DFT results

DD-PBE0 + transition-state theory with r2SCAN prefactors predicts that interstitial H in amorphous In2O3 (in cells of 150 atoms) (150-atom cell, configuration 5) (remark: a learned potential made the glass; the activation energy is too high, to judge by measurements on In-Ga-Zn oxides) has a log10 of the defect's diffusivity in cm²/s (charge +1, at 100 °C) of -16.7, a log10 of the defect's diffusivity in cm²/s (charge +1, at 200 °C) of -13.3, a log10 of the defect's diffusivity in cm²/s (charge +1, at 300 °C) of -11.1 and a log10 of the defect's diffusivity in cm²/s (charge +1, at 400 °C) of -9.6.